With HSE06 at r²SCAN's lattice, we obtain for the (As<sub>Si</sub> + Cl<sub>i</sub>) complex in diamond cubic Si (Fd-3m) (charge 0, Cs symmetry, local vibrational mode: the only one, mainly a stretch of Si-Cl) a harmonic vibrational frequency (64-site supercell, single k-point) of 559 cm^-1.